Simulation summary

Q: What does PBE0@PBE give for rock-salt silver bromide?
A: The calculated direct gap E_g,dir is 4.255 eV.
Experimentally, AgBr (phase not stated) has a smallest direct gap of 4.44 eV (4.2 K, exciton peak plus binding energy, optical absorption).